{"compound": "MgMoO4", "space_group": "Cmcm", "method": "r²SCAN", "bulk modulus K [GPa]": 66}